Calculated properties

Task: estimate the DFT (r2SCAN) result for an In atom (bonded to 5 O; 3.22 Å from the defect) at interstitial H (charge -1; as H on metal; nearest metals Ga at 1.7 Å, In at 2.0 Å, In at 2.4 Å, In at 3.2 Å and Ga at 3.4 Å) in amorphous InGaZnO4 of low density (4.75 g/cm³) (remark: not checked against measurements; a learned potential made the glass; usually not the lowest form at this charge; without the cell's charged background, about 0.2 eV higher per unit of positive charge; with the core hole its sign may differ).
Answer: initial-state In 1s core-level binding energy shift relative to the In average in the defect-free film -0.25 eV and initial-state In 1s core-level binding energy shift relative to the same atom in the defect-free structure -0.12 eV